First-principles data

According to r2SCAN+U, Na2NiF4 in Pbca has a 3d orbital population per Ni atom (occupied states) of 8.2, a nickel 3d band centre (filled states only, valence band top at zero) of -1.52 eV, a 2p orbital population per F atom (occupied states) of 5.8 and a fluorine 2p band centre (filled states only, valence band top at zero) of -2.51 eV.
At the r2SCAN level, Sr2Ag4In3Sn in P-4m2 shows a DOS at E_F of 0.44 per eV per atom.
At the r2SCAN level, Pd8PtZn2 in C2/m shows an unscreened free-electron (Drude) plasma energy of 3.60 eV, a smallest principal Drude plasma energy ħω_p of 3.14 eV, a plasmonic figure of merit −ε′/ε″ at 633 nm of 0.59, a solar absorptance α_s (opaque) of 30 %, a daylight transmission at 10 nm thickness of 21 % and a width of the hyperbolic frequency range of 0.00 eV.
At the r2SCAN level, CaPd4Ag in F-43m shows an interband imaginary permittivity ε″ at 0.5 eV of 104, an interband imaginary permittivity ε″ at 0.75 eV of 55, an interband imaginary permittivity ε″ at 1 eV of 38, an interband imaginary permittivity ε″ at 1.25 eV of 23, an interband imaginary permittivity ε″ at 1.5 eV of 19 and an interband imaginary permittivity ε″ at 2 eV of 14.
At the r2SCAN+rVV10 shifted to the HSE06 gap level, NaLiPaSe3 in P2_1/m shows a static refractive index n(0) of 2.32, a high-frequency relative permittivity of 5.38, an index of refraction at 589 nm of 2.55, a zero-frequency electronic birefringence Δn(0) of 0.137, a refractive-index anisotropy at 589 nm of 0.257 and a photon energy at which the direct absorption coefficient reaches 1 μm⁻¹ of 2.13 eV.
According to r2SCAN, Nb2RuB2 in Immm has an average imaginary part of the interband relative permittivity (800–2500 nm) of 47.
According to r2SCAN+rVV10, CsYCdSe3 in Cmcm has an avg. Bader vol. (Cs) of 37.9 Å^3, an avg. Bader vol. (Y) of 15.3 Å^3, an avg. Bader vol. (Cd) of 20.0 Å^3 and an avg. Bader vol. (Se) of 37.7 Å^3.
According to r2SCAN, Ag4Au3 in Immm has a volume of 17.4 Å3/atom.